Calculated properties

With SevenNet-0 (machine-learned potential), we obtain for a (10-10)-oriented surface of K2TiF6 (potassium hexafluorotitanate) in P-3m1, trigonal (9.9 Å thick film) a specific surface energy of 0.20 J/m².
Calculations on Mg2SSe in P3m1, trigonal with SCAN yield a calculated Eg^dir of 3.280 eV.
Calculations on a (110)-oriented L10 CuNi surface (8.7 Å thick film) with PBEsol (remark: doubtful) yield a N(E) within ~0.2 eV of EF of 1.464 states/eV per atom.
Calculations on Al2B3P5 in Cm with PET-MAD-S 1.6 (machine-learned potential) yield a V/N of 14.7 Å³ per atom.
Calculations on a (110)-oriented chalcopyrite copper indium diselenide surface in I-42d, tetragonal (6.1 Å thick film) with PBEsol yield a specific surface energy of 0.39 J/m².
Calculations on a (010)-oriented GaInS2Te surface in Imm2, orthorhombic (11.2 Å thick film) with r2SCAN (remark: doubtful: the cell's symmetry or starting geometry may have kept it from a lower structure) yield a mean nearest-neighbor separation of 2.410 Å, a z_max − z_min of the slab's atomic positions of 11.29 Å and a shortest interatomic distance d_min of 2.242 Å.
Calculations on a (10-10)-oriented AlZr2N surface in P63/mmc, hexagonal (8.5 Å thick film) with PBEsol (remark: doubtful: it includes the strain energy of another functional's geometry) yield a specific surface energy of 2.46 J/m².
Calculations on ZrRbCsCl6 in F-43m, cubic with HSEsol (remark: doubtful: it includes the strain energy of another functional's geometry) yield a mixing energy relative to Rb2ZrCl6 and Cs2ZrCl6 in the Fm-3m structure of 1.593 meV atom⁻¹.
Calculations on Br substituting for Se (next to 1 Cd and 3 Zn) in CdZnSe2 in P63mc (under -1.5% of biaxial strain in the (0001) plane (on the ordered crystal's own axes), 1 in 16) with r2SCAN (remark: doubtful: it includes the strain energy of another functional's geometry) yield a substitution energy of 1.34 eV.
With MACE-MPA-0 (machine-learned potential), we obtain for Mg incorporated on the Zn sublattice in Mn2ZnSe4 in I41/amd, tetragonal (substitution level 1/4) a substitution energy of -0.86 eV.
With r2SCAN, we obtain for Hf3CeO8 in Pm-3m, cubic (remark: doubtful: the cell and its end members may not have kept one structure) a mixing energy relative to CeO2 and HfO2 in the Fm-3m structure of 52.14 meV atom⁻¹.
With r2SCAN0, we obtain for Ge3Si3N8 in P-6, hexagonal a calculated maximum gap around the Fermi energy of 5.883 eV and a calculated energy gap between occupied and unoccupied states of 5.883 eV.
Calculations on C incorporated on the N sublattice (next to 1 Nb and 1 Ta) in NbTa3N4O4 in Cm, monoclinic (dopant: C, 25%) with revTPSS yield a total magnetic moment per cell of 1 Bohr magnetons and a highest spin moment of any atom of 0.276 Bohr magnetons.
Calculations on a neutral Zr vacancy (next to 5 C and 1 N) in Zr2CN in P4/mmm (48-atom cell) with PBE yield a N(E) within ~0.4 eV of EF of 0.268 states/eV per atom.
Calculations on Zn6S2Se3Te in Pm, monoclinic with MACE-MPA-0 (machine-learned potential) yield a V/N of 23.4 Å³ per atom.
Calculations on the (100) surface of KLiZnS2 in I-4m2 (5.9 Å film) with PBEsol+D3(BJ) yield a calculated Eg^dir of 1.427 eV.